Simulation summary

Calculations on a C interstitial defect in beta-trisilicon tetranitride (charge state -2, free-carrier scattering neglected, directionally averaged) with r2SCAN + T-matrix and Boltzmann transport (remark: this method missed its lab check on dopants that give free carriers; the defect's scattering is probably a little low; this method makes the pure crystal's conductivity far too high; a defect's relative effect may be much too large) yield a defect concentration for a 10% reduction in lattice thermal conductivity at 300 K of 4.9e+18 per cm³ and a defect concentration for a 50% reduction in lattice thermal conductivity at 300 K of 5.8e+19 per cm³.